Q: What does r2SCAN give for orthorhombic C2SiTi4 in Cmcm?
A: The density is 4.55 g/cm3, the E_hull (compound itself excluded from the hull) is 47 meV atom⁻¹, the cohesion energy is 6.40 eV per atom and the total density of states (TDOS) at E_F is 0.43 per eV per atom.